Computed values

crystal, space group, case, method, remark, result
tetragonal ScCdAg2, P4mm, -, TM, -, density of electronic states g(E) within roughly 0.2 eV on either side of the Fermi level 0.666 states/eV per atom; average electron speed at the Fermi level 4.088 10⁵ m/s
2H-NbS2, P6_3/mmc, ε_biax = -1.2% in the (0001) plane, r2SCAN+D3(BJ), -, density of electronic states g(E) within roughly 0.2 eV on either side of the Fermi level 0.841 states/eV per atom; energy relative to the unstrained structure 4.283 meV/atom; mean biaxial stress (tension positive) -3.220 GPa
hexagonal Ca3AgAl3Sn2, P-62m, -, WC, -, density of electronic states g(E) within roughly 0.2 eV on either side of the Fermi level 0.258 states/eV per atom
tetragonal Ba2V2Se2OF2, I4/mmm, -, LDA (VWN), not the ground state, density of electronic states g(E) within roughly 0.2 eV on either side of the Fermi level 0.659 states/eV per atom; spin polarisation in the vicinity of the Fermi level 23.03 %; largest local spin magnetic moment μ_spin 1.429 Bohr magnetons
monoclinic Nb5Ga, P2/m, -0.75% [100] uniaxial strain, PBEsol, doubtful: it relaxed to a cell whose proportions differ from the given one's by over 8%, density of electronic states g(E) within roughly 0.2 eV on either side of the Fermi level 0.859 states/eV per atom; energy relative to the unstrained structure 0.490 meV/atom; applied uniaxial stress (σ > 0 for tension) -1.004 GPa
monoclinic ordered In2S0.5Se0.5, C2/m, -, r²SCAN, -, density of electronic states g(E) within roughly 0.2 eV on either side of the Fermi level 0.278 states/eV per atom
orthorhombic NbNi2, Immm, -, LAK, -, density of electronic states g(E) within roughly 0.2 eV on either side of the Fermi level 0.680 states/eV per atom; average electron speed at the Fermi level 3.750 10⁵ m/s
hexagonal Be, P6_3/mmc, -, revTPSS, -, density of electronic states g(E) within roughly 0.2 eV on either side of the Fermi level 0.069 states/eV per atom; ħω_p (directional average) 5.746 eV; Drude plasma frequency for light polarized in the basal plane 6.103 eV; c-axis Drude plasma frequency 4.954 eV; ρ × λ (directional average) 18.95 10⁻¹⁶ Ω m²; basal-plane ρλ 17.31 10⁻¹⁶ Ω m²
MgZr3, P-6m2, -, r²SCAN, -, density of electronic states g(E) within roughly 0.2 eV on either side of the Fermi level 0.805 states/eV per atom; average electron speed at the Fermi level 3.375 10⁵ m/s; ħω_p (directional average) 3.599 eV; Drude plasma frequency for light polarized in the basal plane 3.921 eV; c-axis Drude plasma frequency 2.849 eV; ρ × λ (directional average) 16.18 10⁻¹⁶ Ω m²
rhombohedral V3Mo3Au2, R32, cell parameters taken from V3Mo3Ni2, optB88-vdW, -, density of electronic states g(E) within roughly 0.2 eV on either side of the Fermi level 1.246 states/eV per atom
AuAsTe4, C2/m, "+1.5% uniaxial strain along [100], other dimensions held", HSE06, -, density of electronic states g(E) within roughly 0.2 eV on either side of the Fermi level 0.488 states/eV per atom
tetragonal ScZr3, P4/mmm, cell parameters taken from YZr3, r²SCAN, -, density of electronic states g(E) within roughly 0.2 eV on either side of the Fermi level 1.399 states/eV per atom; average electron speed at the Fermi level 2.358 10⁵ m/s; ħω_p (directional average) 3.428 eV; Drude plasma frequency for light polarized in the basal plane 3.525 eV; c-axis Drude plasma frequency 3.226 eV; ρ × λ (directional average) 13.64 10⁻¹⁶ Ω m²
orthorhombic WB, -, -, LDA (VWN), -, density of electronic states g(E) within roughly 0.2 eV on either side of the Fermi level 0.404 states/eV per atom; average electron speed at the Fermi level 6.610 10⁵ m/s
tetragonal VPd2Au, P4/mmm, -, PBEsol, -, density of electronic states g(E) within roughly 0.2 eV on either side of the Fermi level 0.844 states/eV per atom; average electron speed at the Fermi level 4.260 10⁵ m/s; Voigt–Reuss–Hill shear modulus 64.70 GPa; E_VRH 175.1 GPa; second-order elastic constant C11 319.5 GPa; second-order elastic constant C12 122.6 GPa
trigonal ordered Ge0.5Sn0.5S1.5Te0.5, P3m1, ε_biax = -0.5% in the (0001) plane, HSE06+D3(BJ), -, density of electronic states g(E) within roughly 0.2 eV on either side of the Fermi level 0.205 states/eV per atom; energy relative to the unstrained structure 0.387 meV/atom; mean biaxial stress (tension positive) -0.658 GPa
cubic NbNi5, F-43m, under 6 GPa, PBEsol, -, density of electronic states g(E) within roughly 0.2 eV on either side of the Fermi level 0.742 states/eV per atom